DFT results

r2SCAN+rVV10 predicts that a vacuum-separated HfO2 (100) slab containing 5 cation planes and constructed from the antipolar orthorhombic structure (space group Pbca) (indexed on a 10.0 × 5.2 × 5.0 Å cell, bare) (remark: not checked against measurements) has a mean cation–O bond length for 2-coordinate O on the higher-vacuum-level side of 1.98 Å, a mean net atomic charge from Bader analysis for oxygen bonded to 2 cations at the surface with the higher vacuum energy level of -1.23 e, a mean cation–O bond length for 4-coordinate O on the higher-vacuum-level side of 2.21 Å and a mean net atomic charge from Bader analysis for oxygen bonded to 4 cations at the surface with the higher vacuum energy level of -1.36 e.
r2SCAN+rVV10 predicts that a free-standing (111) film of 5 cation layers cut from polar orthorhombic (Pca21) Hf0.5Zr0.5O2 (polar axis c, Hf and Zr in alternate planes, with 1 × (O²⁻ added on the positive face and O²⁻ taken off on the negative face) per 45 Å² cell) (remark: not checked against measurements; it may have no barrier to the lower form; only metastable) has a mean d(M–O_2c) at the P⁺ surface of 1.99 Å, a ⟨q_Bader⟩ of O_2c at the positive polar surface of -1.23 e, a mean d(M–O_3c) at the P⁺ surface of 2.14 Å and a ⟨q_Bader⟩ of O_3c at the positive polar surface of -1.33 e.
r2SCAN+rVV10 gives a vacuum-separated ZrO2 (101) slab containing 7 cation planes and constructed from the nonpolar orthorhombic structure (space group Pbcn) (indexed on a 5.0 × 5.6 × 5.2 Å cell, bare) (remark: not checked against measurements; the Pbcn crystal isn't quite a minimum) a ⟨M–O⟩ bond length of 2-coordinated O at the lower-vacuum-level termination of 2.03 Å, a ⟨q_Bader⟩ of O bound to 2 cations at the lower-E_vac surface of -1.29 e, a ⟨M–O⟩ bond length of 3-coordinated O at the lower-vacuum-level termination of 2.17 Å and a ⟨q_Bader⟩ of O bound to 3 cations at the lower-E_vac surface of -1.33 e.